1. Hf₂SiC [P6₃/mmc]: DFT (PBEsol) D(E) averaged from about 0.2 eV below to about 0.2 eV above EF 0.312 states/eV per atom, Hill shear modulus 113.3 GPa, Young's modulus (Voigt–Reuss–Hill average) 279.1 GPa, C11 300.6 GPa, C12 87.99 GPa, C13 118.9 GPa
2. Hf₂WSe₂Te₄ [P3m1]: v2-sregTM D(E) averaged from about 0.2 eV below to about 0.2 eV above EF 0.277 states/eV per atom
3. ordered Ba₀.₅Sr₀.₅Mg₂ [Imm2], cell parameters taken from BaSrAl₄: r2SCAN+D3(BJ)+SOC D(E) averaged from about 0.2 eV below to about 0.2 eV above EF 0.690 states/eV per atom
4. NbPt [P2/m], cell parameters taken from NbCu: DFT (PBEsol) D(E) averaged from about 0.2 eV below to about 0.2 eV above EF 0.501 states/eV per atom
5. LiMoOsGa [F-43m], cell parameters taken from LiMoOsAl: DFT (PBEsol) D(E) averaged from about 0.2 eV below to about 0.2 eV above EF 0.136 states/eV per atom
6. Cu3AsS4 [P-43m], +1.6% biaxial strain in the (001) plane: DFT (PBEsol) D(E) averaged from about 0.2 eV below to about 0.2 eV above EF 0.331 states/eV per atom, E_strain 2.392 meV atom⁻¹, average in-plane stress (tensile positive) 1.335 GPa
7. MgZnSn [F-43m]: AM05+SOC D(E) averaged from about 0.2 eV below to about 0.2 eV above EF 0.234 states/eV per atom, average vF 8.730 10⁵ m/s
8. AuMnO₂ [C2/m]: PBEsol+SOC (remark: not the ground state) D(E) averaged from about 0.2 eV below to about 0.2 eV above EF 0.152 states/eV per atom, maximum local spin moment 3.632 μ_B, magnitude of the largest atomic orbital magnetic moment 0.007 μ_B
9. ordered PtS₁.₅Te₀.₅ [P3m1]: rev-vdW-DF2 D(E) averaged from about 0.2 eV below to about 0.2 eV above EF 0.243 states/eV per atom
10. ZnSb₂ [I4₁22]: LAK D(E) averaged from about 0.2 eV below to about 0.2 eV above EF 0.045 states/eV per atom
11. omega-titanium, uniaxial strain ε = -0.75% along [0001]: DFT-LDA D(E) averaged from about 0.2 eV below to about 0.2 eV above EF 1.041 states/eV per atom, average vF 2.198 10⁵ m/s, E_strain 0.720 meV atom⁻¹, uniaxial stress (tension positive) -1.806 GPa
12. TaPt₂ [Cmcm]: DFT (PBEsol) D(E) averaged from about 0.2 eV below to about 0.2 eV above EF 0.442 states/eV per atom
13. ScMgAl [Imma]: DFT (PBEsol) D(E) averaged from about 0.2 eV below to about 0.2 eV above EF 0.969 states/eV per atom, Hill shear modulus 45.77 GPa, Young's modulus (Voigt–Reuss–Hill average) 111.8 GPa, isotropically averaged Drude plasma energy 4.148 eV, ⟨ρλ⟩ (orientational average) 11.86 10⁻¹⁶ Ω m², Poisson's ratio from the Hill-averaged bulk and shear moduli 0.222
14. CrB-type zirconium monosilicide: HSE06 hybrid DFT D(E) averaged from about 0.2 eV below to about 0.2 eV above EF 0.195 states/eV per atom, average vF 6.269 10⁵ m/s
15. V₅Cu [Cmmm]: r2SCAN meta-GGA D(E) averaged from about 0.2 eV below to about 0.2 eV above EF 1.006 states/eV per atom
16. SrCaAg2Zn2Si4 [C222]: HSE06 hybrid DFT D(E) averaged from about 0.2 eV below to about 0.2 eV above EF 0.183 states/eV per atom
17. fcc gold: HSE06 hybrid DFT D(E) averaged from about 0.2 eV below to about 0.2 eV above EF 0.235 states/eV per atom, average vF 16.32 10⁵ m/s
18. TaSi₂C₃ [P3m1], cell parameters taken from TiSi₂C₃: HSE06 hybrid DFT D(E) averaged from about 0.2 eV below to about 0.2 eV above EF 0.242 states/eV per atom
19. Y₃AgZn₂ [P4/mmm]: r2SCAN meta-GGA D(E) averaged from about 0.2 eV below to about 0.2 eV above EF 0.771 states/eV per atom, isotropically averaged Drude plasma energy 3.687 eV, free-carrier plasma energy in the ab plane 3.823 eV, Drude plasma frequency for light polarized along c 3.398 eV, ⟨ρλ⟩ (orientational average) 14.73 10⁻¹⁶ Ω m², basal-plane ρλ 13.98 10⁻¹⁶ Ω m²
20. Zr₄Sn₂CN [P-3m1]: DFT (PBEsol) D(E) averaged from about 0.2 eV below to about 0.2 eV above EF 0.385 states/eV per atom, Hill shear modulus 83.47 GPa, Young's modulus (Voigt–Reuss–Hill average) 210.3 GPa, C11 238.7 GPa, C12 88.41 GPa, C13 101.6 GPa
21. PtPd [P-6m2]: SOGGA D(E) averaged from about 0.2 eV below to about 0.2 eV above EF 1.990 states/eV per atom, average vF 2.815 10⁵ m/s, isotropically averaged Drude plasma energy 6.488 eV, free-carrier plasma energy in the ab plane 7.134 eV, Drude plasma frequency for light polarized along c 4.949 eV, ⟨ρλ⟩ (orientational average) 4.697 10⁻¹⁶ Ω m²
22. Sc₄P₃Se [Pm-3m]: optB88-vdW D(E) averaged from about 0.2 eV below to about 0.2 eV above EF 0.219 states/eV per atom
23. CaSn2 [Cmcm]: DFT-LDA (remark: doubtful) D(E) averaged from about 0.2 eV below to about 0.2 eV above EF 0.581 states/eV per atom
24. AgCu₆In [P-6m2]: r2SCAN meta-GGA D(E) averaged from about 0.2 eV below to about 0.2 eV above EF 0.225 states/eV per atom